First-principles data

- tetragonal Fe3O4 [I41/amd], Ru_Fe center (6-fold site), sublattice concentration 1/12: r2SCAN a 5.981 Å, c lattice constant 8.448 Å, mean dopant-site bond length (CN = 6) 2.065 Å, ΔV/V (per-atom volumes) 0.147 %
- SrCuO2 [Cmcm], Y substituting for Sr, 1 in 8: N12 (remark: doubtful: it includes the strain energy of another functional's geometry) substitution energy E_sub -1.75 eV
- monoclinic Bi3SbSe6 [P21/m]: PBEsol a 12.02 Å, cell length b 4.077 Å, c lattice constant 12.11 Å, calculated density 7.188 g/cc, average nearest-neighbor distance 2.784 Å, β angle of the conventional unit cell 107.9 deg
- tetragonal MgAu5As [P4/mmm], neutral V_Au center (10-fold site), 28-atom supercell, elemental reference states: MACE-MPA-0 (machine-learned potential) energy of formation 0.34 eV
- tetragonal ordered W1.5Mo1.5Ni [P4mm], neutral V_Ni center (next to 8 Mo and 4 W), 32-atom supercell, elemental reference states: HSE06 (remark: doubtful: it includes the strain energy of another functional's geometry) energy of formation 2.97 eV
- CdI2-type PdTe2, Sb_Pd center, sublattice concentration 1/9: PBEsol (remark: doubtful) substitution energy E_sub 1.29 eV
- NbMoCr2C2 [P4mm], (110) surface, 4.3 Å film: r2SCAN average DOS within approximately ±0.2 eV of the Fermi level 0.671 states/eV per atom
- (1 0 0) orthorhombic TiCo surface [Pnma], 7.8 Å slab: HISS calculated band gap 0.00 eV [experiment: bulk TiCo (Pm-3m): band gap = 0 eV (a metal, no gap)]
- orthorhombic ZnSiN2, Cu_Zn center, sublattice concentration 1/8: r2SCAN substitution energy E_sub 2.25 eV
- In3As2Sb [Pmm2], neutral In vacancy (site 3 of 4), 24-atom cell, from the pure elements: HSE06 (remark: doubtful: it includes the strain energy of another functional's geometry) energy of formation 2.93 eV
- (10-10) hexagonal PdPtGe surface [P63mc], 10.6 Å slab: r2SCAN+SOC average DOS within approximately ±0.2 eV of the Fermi level 0.465 states/eV per atom
- monoclinic ordered Ti5Si0.5Ge0.5 [C2/m]: PET-OMAD-S (machine-learned potential) ΔH_f -0.30 eV per atom
- (1 1 0) cubic AlY surface [Pm-3m], 7.6 Å slab: r2SCAN (remark: doubtful: it includes the strain energy of another functional's geometry) surface energy 1.23 J/m2
- orthorhombic PtPdAg14 [Amm2], neutral Pt_Ag center (site 2 of 7), 32-atom simulation cell: r2SCAN+D3(BJ)-ATM average DOS within approximately ±0.4 eV of the Fermi level 0.293 states/eV per atom
- (1 0 0) tetragonal ordered Mg0.25Cd0.25Zn0.5O surface [I-4m2], 4.4 Å slab: HSEsol calculated band gap 2.05 eV
- CdAl2Te4 [P-42m], neutral Al-on-Cd antisite, 28-atom cell: HSE06 calculated largest energy gap near the Fermi level 2.002 eV, calculated occupied-unoccupied gap 0.000 eV
- monoclinic ScMn4Al8 [C2/m]: r2SCAN+SOC average DOS within approximately ±0.4 eV of the Fermi level 0.567 states/eV per atom
- V4SnC2Se [P-6m2], (11-20) surface, 7.7 Å film: HSE06 average DOS within approximately ±0.2 eV of the Fermi level 0.323 states/eV per atom
- orthorhombic ordered HgS0.25Se0.75 [Pmn21], P_Se center (site 2 of 2), sublattice concentration 1/12: r2SCAN+rVV10 (remark: doubtful: it includes the strain energy of another functional's geometry) substitution energy E_sub 1.36 eV
- Ta2Nb4As3P3 [Cm], V substituting for Nb (site 1 of 4), 1 in 12: r2SCAN substitution energy E_sub 0.64 eV
- monoclinic Y5TaNbO12 [C2]: MACE-MPA-0 (machine-learned potential) ΔH_f -3.46 eV per atom
- Nb2AsP [C2], Hf substituting for Nb (site 5 of 5), 1 in 16: MACE-MPA-0 (machine-learned potential) substitution energy E_sub -0.43 eV
- Hf3TiAs4 [P3m1]: PBEsol lowest optical phonon frequency at Γ (imaginary shown as negative) 81.02 cm⁻¹
- cubic Co4AgSe8 [F-43m]: PBEsol compression modulus 67 GPa